DFT results

compound  space group  theory  result
Au₂Ni₄Ge₇  C2/m, #12  r2SCAN  interband ε2 (3 eV) 16; interband ε2 (5 eV) 8.9
ordered TiFe₂Ga₀.₅Al₀.₅  P4/mmm, #123  r2SCAN  computed band gap 0.00 eV
ZrSnGe2O7  C2  r2SCAN  energy of formation -2.19 eV/atom
HfRhIn5  P4/mmm  r2SCAN  states at the Fermi level 0.35 per eV per atom
RaAlBO₃F₂  P6₃/m, #176  HSE06  computed band gap 7.74 eV
OsAmSr₂O₆  P2₁/c, #14  r2SCAN  site moments (Am) 5.11 μB; site moments (Os) -1.29 μB
GaIr₄Ta₃  Pmmm, #47  r2SCAN  energy of formation -0.59 eV/atom
BiY₂  P4/nmm, #129  r²SCAN+rVV10  field gradient Vzz (Bi) 0.28 ×10²¹ V/m²; field gradient's asymmetry (Bi) 0.00; quadrupole coupling size (Bi) 2.82 MHz; highest NQR line (Bi) 0.471 MHz
Ba2LaZrO6  C2/m  r2SCAN  states at the Fermi level 0.66 per eV per atom
YIn2GaBr6  R3  r²SCAN+rVV10  field gradient Vzz (Y) 0.87 ×10²¹ V/m²; field gradient's asymmetry (Y) 0.00; field gradient Vzz (Ga) 1.48 ×10²¹ V/m²; field gradient's asymmetry (Ga) 0.00; quadrupole coupling size (Ga) 6.10 MHz; highest NQR line (Ga) 3.05 MHz
Zn₅Pt₂Ca  Immm, #71  r2SCAN  electrons per atom (filled shells, Pt 5d) 9.5; band centre from the Fermi level (filled shells, Pt 5d) -3.40 eV; electrons per atom (filled shells, Zn 3d) 10; band centre from the Fermi level (filled shells, Zn 3d) -7.40 eV
HgAl2Po4  I-4  HSE06  computed band gap 0.87 eV
chalcopyrite ZnSiN₂  -  r2SCAN  electrons per atom (filled shells, Zn 3d) 10; band centre from the valence band top (filled shells, Zn 3d) -5.10 eV; electrons per atom (filled shells, Si 3p) 1.1; band centre from the valence band top (filled shells, Si 3p) -4.77 eV; electrons per atom (filled shells, N 2p) 4.7; band centre from the valence band top (filled shells, N 2p) -3.15 eV
SrMgAu4Zn2  R-3m  r2SCAN  colour CIELAB (L*) 87; colour CIELAB (a*) 3; colour CIELAB (b*) 9; colour CIELAB (C*) 10
CaAgIn6  Cmmm  r2SCAN  unscreened plasma energy of free electrons 6.28 eV; least unscreened plasma energy over polarisations 6.10 eV; lowest plasmon 10.93 eV; plasmonic quality −ε1/ε2 at 633 nm 1.7; sunlight absorbed by an opaque piece 16 %; daylight through a 10 nm film 18 %
Al₂ZnNi₂  P3̄m1, #164  r2SCAN  field gradient Vzz (Ni) -0.77 ×10²¹ V/m²; field gradient's asymmetry (Ni) 0.00; quadrupole coupling size (Ni) 3.03 MHz; highest NQR line (Ni) 1.51 MHz; field gradient Vzz (Zn) 7.54 ×10²¹ V/m²; field gradient's asymmetry (Zn) 0.00